r2SCAN gives the (0001) surface of Hf$_2$YN$_3$ (space group P$\bar{3}$m1) (top layer half a plane of Y, then N) a surface energy per unit area of 2.24 J m-2. r2SCAN gives the (20$\bar{1}$) surface of monoclinic AlGaO$_3$ (top layer half a plane of Al, then 2 O) a surface energy per unit area of 1.16 J m-2. r2SCAN gives the (100) surface of InLaO (space group P4/nmm) (top layer InLaO, then InLaO) a surface energy per unit area of 0.66 J m-2. r2SCAN gives the (10-10) surface of Ce2CoSi3 (space group P6/mmm, no. 191) (terminated by a half-occupied layer of Ce over 2 Si) a surface energy per unit area of 1.65 J m-2. r2SCAN gives the (1 1 2) surface of NdRh2B2C (space group I4/mmm, no. 139) (terminated by B over NdRh2C) a surface energy per unit area of 1.69 J m-2. r2SCAN+rVV10 gives the (010) surface of WMoSe4 (space group Cmm2) (ending in 2 Se over WMo) a surface energy per unit area of 0.18 J m-2. r2SCAN+rVV10 predicts that the (01$\bar{1}$) surface of PtPS$_4$ (space group P$\bar{1}$) (top layer S, then S and 2 S) has a surface energy per unit area of 0.13 J m-2. r2SCAN predicts that the (110) surface of scheelite-type WBaO$_4$ (top layer O, then O) has a surface energy per unit area of 0.64 J m-2.